Computed values

According to PBE0-D3(BJ), gaseous Ir(Me-amd)(CO)2 (Me-amd: N,N'-dimethylacetamidinate) has a shortest Ir-N distance from centre to ligand of 2.069 Å, a longest Ir-N bond length from the central atom to a ligand of 2.072 Å, a r(Ir–C) between the central atom and the ligand of 1.841 Å, an IAO charge on the central Ir of 0.49 e and a Bader partial charge on the central iridium atom of 0.75 e.